DFT (r2SCAN) gives Co₄Cu in I4/m a cobalt site moment of 1.95 μ_B and a copper site moment of 0.08 μ_B.